First-principles data

compound	symmetry	system	method	remark	result
first transition state in the aqueous cleavage of the Si-O bond of Si-OH at a corner of the cube Si8O12, whose other corners bear H (a cluster model of SiO2) by HF	-	3 further explicit waters, etchant at 1 mol/L, associative path; at this point: Si-F forms and H transfer	ωB97M-V/SMD//B3LYP-D4	-	Wiberg bond order (WBO) of the silicon–oxygen bond to the leaving group 0.64; IAO partial charge of the central Si 1.91 e; IAO charge on the leaving O -0.84 e; Wiberg bond order of the Si–F bond being formed 0.18
bare W(110)	-	reaction Hf(NMe2)4 → Hf(NMe2)3* + NMe2* (Hf(NMe2)4 = tetrakis(dimethylamido)hafnium) at a full inhibitor layer of hexanethiol (bound by HexSH → C6H13S* + ½ H2; 6.1 per nm²), 1.48 nm² cell, gas at 10 Pa	transition-state theory on r2SCAN+rVV10	not checked against measurements; from a constrained structure, not a true saddle; the inhibitors move aside, over an unknown barrier; with estimated vibrations	log10 of the frequency factor for reaction of the adsorbed molecule in s⁻¹ at 250 °C 8.2; log10[k(250 °C)/s⁻¹] for the adsorbed precursor state reacting -111.7
gas-phase reaction CH3CH(CH3)OH → CH3CHCH2 + H2O	-	-	CCSD(T)//PBE0-D3(BJ)	not checked against measurements	reaction enthalpy at 298 K 51.3 kJ/mol
a-InGaZnO (In:Ga:Zn = 2:1:1)	-	O atom (neighbours Zn at 2.00 Å (which has 5 O), Zn at 2.03 Å (4 O), In at 2.11 Å (5 O), In at 2.19 Å (5 O)), defect-free, quenched sample 4, 1 eV broadening, energy scale calibrated to ZnO's measured peak	r2SCAN with a full core hole	such values missed their lab check; a learned potential made the glass	O K-edge absorption threshold (taken at a cross-section of 0.25 Mb) 531.36 eV; absorption-weighted mean photon energy ⟨E⟩ at the O K edge from 528 to 548 eV 538.67 eV; O K-edge XAS peak position (1st of 4 peaks) 533.2 eV; O K-edge XAS peak position (peak 2 of 4) 534.8 eV; oxygen K-edge NEXAFS peak position (3rd peak out of 4) 539.6 eV; O K-edge XANES peak energy (peak 4 of 4) 543.5 eV
elementary step SiI2OC(CH3)(CHC(CH3)(O))* → SiIOC(CH3)(CHC(CH3)(O))* + I* over the Si-terminated NiSi2(111) slab	-	-	optB88-vdW//rev-vdW-DF2	not checked against measurements	reaction energy for separately adsorbed reactants and products -0.22 eV
hexagonal Ti2InC	P6_3/mmc, no. 194	-	RPBE + Boltzmann transport	the same calculation in r2SCAN missed its lab check	phonon-limited electrical resistivity along a at 295 K 9.24 μΩ·cm; electrical resistivity due to phonon scattering at 295 K, current along c 45.7 μΩ·cm; ρph,avg at 295 K (average over directions) 12.6 μΩ·cm
polar Pca2₁ phase of ZrO2 with 6.25 cat.% Gd and compensating vacancies on 1.56% of O sites	-	clamped to the polar phase's (111) plane at +2% biaxial strain, in its own lowest orientation, one quasi-random Zr30Gd2O63 cell	HSE06 on r2SCAN+rVV10 geometries	not checked against measurements; 4f levels left out	energy of the highest filled state with respect to the polar Pca2_1 film's, with the anions as the alignment reference 0.00 eV; E_CBM − E_CBM(polar Pca21 film), aligned at the anions 0.00 eV
interstitial F at the coincidence interface of RuAl(110) with Ti-terminated TiN(111)	-	one solute atom per 1.64 nm², matched at 13:21 surface cells, rotated by 11.3°, TiN strained by 1.7% and -1.2%	RPBE	the same calculation in r2SCAN missed its lab check; an idealized interface, with no sites tried inside the TiN; the conductor would break within itself first	Rice-Wang change in cleavage work per impurity atom (negative when embrittling), impurity left on the TiN side of the cleaved interface -3.41 eV